First-principles data

tetragonal FeCoPt₂ [I4/mmm] | r²SCAN | lattice constant a: 3.830 Å | lattice constant c: 7.447 Å
parkerite-type Rh₃Bi₂Se₂, P_Se center, 12.5% P | r²SCAN | lattice constant a: 11.46 Å | lattice constant b: 8.383 Å | lattice constant c: 8.329 Å | mean distance from the doped site to its 3 nearest neighbours: 2.285 Å | change in volume per atom: -1.137 %